Computed values

1. InGaSbAs (Cm): PBE density 5.306 g/cm^3, mean nearest-neighbour (NN) spacing 2.601 Å, a 16.24 Å, b-axis lattice constant 4.385 Å, unit-cell parameter c 7.575 Å, ∠(a, c) of the conventional cell 117.8 deg
2. Cs2AgAsCl6 (P4/mmm): PBEsol density 3.994 g/cm^3, mean nearest-neighbour (NN) spacing 2.710 Å, a 5.069 Å, unit-cell parameter c 10.70 Å, average of the 6 shortest interatomic distances from the As site 2.507 Å
3. HgBa2Ca2Pd3O8 (P4/mmm, tetragonal): PBEsol density 6.617 g/cm^3, mean nearest-neighbour (NN) spacing 2.158 Å, a 3.966 Å, unit-cell parameter c 16.00 Å, average of the 4 shortest interatomic distances from the Pd site 1.998 Å
4. ZrSnO4 (C2, monoclinic): PBEsol density 2.979 g/cm^3, mean nearest-neighbour (NN) spacing 1.937 Å
5. Ag2SrTa2Te7 (I4/mmm, tetragonal): PBEsol density 7.352 g/cm^3, mean nearest-neighbour (NN) spacing 2.820 Å, a 5.472 Å, unit-cell parameter c 23.51 Å, average of the 6 shortest interatomic distances from the Ag site 2.866 Å
6. Hg6S5Se (P3m1, trigonal): PBEsol density 7.646 g/cm^3, mean nearest-neighbour (NN) spacing 2.559 Å, a 4.194 Å, unit-cell parameter c 20.57 Å, average of the 4 shortest interatomic distances from the Hg site 2.570 Å
7. Cs4SnO4 (C2/c, monoclinic): PBE density 4.785 g/cm^3, mean nearest-neighbour (NN) spacing 2.424 Å, a 7.536 Å, b-axis lattice constant 13.48 Å, unit-cell parameter c 10.26 Å, ∠(a, c) of the conventional cell 107.8 deg
8. PtNi3Al4 (Pm, monoclinic): PBE density 7.620 g/cm^3, mean nearest-neighbour (NN) spacing 2.451 Å, a 5.114 Å, b-axis lattice constant 3.954 Å, unit-cell parameter c 5.408 Å, ∠(a, c) of the conventional cell 107.3 deg
9. EuZnSi (Immm): PBEsol density 6.616 g/cm^3, mean nearest-neighbour (NN) spacing 2.645 Å, a 4.178 Å, b-axis lattice constant 7.286 Å, unit-cell parameter c 8.093 Å, average of the 3 shortest interatomic distances from the Si site 2.400 Å
10. Ni2Co21B6 (Fm-3m): PBE density 8.359 g/cm^3, mean nearest-neighbour (NN) spacing 2.107 Å, a 10.41 Å, average of the 4 shortest interatomic distances from the Ni site 2.353 Å
11. Ti3S2Se4 (P-3m1): PBE+D3(BJ) density 4.909 g/cm^3, mean nearest-neighbour (NN) spacing 2.480 Å, a 3.438 Å, unit-cell parameter c 17.30 Å, average of the 6 shortest interatomic distances from the Ti site 2.497 Å
12. L12 Fe3Ni, uniaxial [001] strain of +0.5%: PBEsol density 8.905 g/cm^3, mean nearest-neighbour (NN) spacing 2.456 Å, minimum first-shell coordination distance d_min of Ni 2.456 Å, longest center-to-vertex distance in the Ni coordination polyhedron 2.464 Å, avg. transverse strain εT -0.184 %